Calculations on TaNi2P2 (P-3m1) with PBEsol yield a compression modulus of 210 GPa.

With r²SCAN, we obtain for intermetallic HfZnAl2 (No. 139) a crystal density of 7.231 g/cc, a ⟨d_NN⟩ of 2.772 angstrom, a lattice parameter a of 3.920 angstrom, a c-axis lattice parameter of 8.901 angstrom and an average nearest-neighbor distance at the 12-coordinate Hf site of 2.901 angstrom.

Calculations on Lu2AuO2 (lutetium gold oxide) (No. 139) with r²SCAN yield a mean density of states in a window of roughly ±0.2 eV centred on E_F of 0.158 states/eV per atom, an isotropically averaged Drude plasma energy of 4.519 eV, an in-plane Drude plasma frequency of 5.522 eV, an intraband plasma frequency ω_p (E ∥ c) of 0.524 eV, a directionally averaged resistivity–mean free path product of 22.05 10⁻¹⁶ Ω m² and a basal-plane resistivity scaling figure of merit (ρ_0λ) of 14.76 10⁻¹⁶ Ω m².

Calculations on In2GaP3 (I-4m2) (at 1 GPa) with r²SCAN (remark: without LO-TO splitting) yield a highest optical phonon frequency at Γ of 355 cm^-1.